Task: estimate the r²SCAN+rVV10 result for the reaction [C4H12NSi]* + Mo(NtBu)2(NMe2)2 → NMe2* + [C4H12NSi]Mo(NtBu)2(NMe2)* (Mo(NtBu)2(NMe2)2 = bis(tert-butylimido)bis(dimethylamido)molybdenum) at a full inhibitor layer of bis(dimethylamino)dimethylsilane (bound by SiMe2(NMe2)2 → SiC4H12N* + C2H6N*; 1.1 per nm²) on clean TiN(100) surface (simulation cell cross-section 1.78 nm²) (remark: its electronic state is in doubt).
Answer: Bader charge on the reacting Ti atom in the transition state 1.91 e and Bader charge on the reacting Mo atom in the transition state 2.01 e